Computed values

tetragonal Rh₄Pt₄Sb (I4/mmm, no. 139) by r2SCAN -> Re(ε) at 633 nm -14, optical dielectric constant (imaginary part, 633 nm) 27
monoclinic SrAg₂ZnF₆ (P2₁/c, no. 14) by r2SCAN shifted to the HSE06 gap -> refractive index in the long-wavelength limit 1.59, high-frequency dielectric constant ε∞ 2.53, refractive index at 589 nm 1.61, long-wavelength Δn 0.007, double refraction for 589 nm light 0.008, Vd 57
SrYAgS3 (C2/m) by r2SCAN shifted to the HSE06 gap -> calculated excess of the optical onset over the energy gap 0.86 eV, photon energy at which the direct absorption coefficient reaches 10 μm⁻¹ 3.60 eV, α_dir(589 nm) 0.11 per μm, ideal solar cell efficiency for a 0.5 μm thick absorber with direct absorption only 9.5 %
tetragonal BaRh₄B₄ (P4₂/n, no. 86) by r2SCAN -> ratio of absorption cross-section to particle volume for a small sphere suspended in water at wavelengths of 400 to 700 nm 14 μm²/μm³, ratio of absorption cross-section to particle volume for a small sphere suspended in water at wavelengths of 700 to 1350 nm 5.0 μm²/μm³
C16H18CdN12O2S2 (P-1) by r2SCAN+rVV10 -> electron occupation of the 2p subshell per nitrogen atom 3.5, normalized first moment of the occupied N 2p projected density of states about the VBM -4.69 eV, electron occupation of the 1s subshell per hydrogen atom 0.6, normalized first moment of the occupied H 1s projected density of states about the VBM -7.14 eV, electron occupation of the 3p subshell per sulfur atom 4.3, normalized first moment of the occupied S 3p projected density of states about the VBM -2.19 eV
trigonal TiRhZn (P3̄m1, no. 164) by r2SCAN -> electron occupation of the 3d subshell per titanium atom 3.0, centroid of the occupied Ti 3d PDOS (EF = 0) -2.38 eV, electron occupation of the 4d subshell per rhodium atom 8.4, centroid of the occupied Rh 4d PDOS (EF = 0) -3.29 eV, electron occupation of the 3d subshell per zinc atom 9.9, centroid of the occupied Zn 3d PDOS (EF = 0) -7.55 eV
tetragonal YRh₂PtB (P4/mmm, no. 123) by r2SCAN -> lightness (L*) 80, CIELAB a* -1, b* value 1, C*ab 1
tetragonal BaPdCuGa₂ (P4/nmm, no. 129) by r2SCAN -> mean Bader effective charge QB of Ba 1.25 e, mean Bader effective charge QB of Pd -0.68 e, mean Bader effective charge QB of Cu -0.53 e, mean Bader effective charge QB of Ga -0.02 e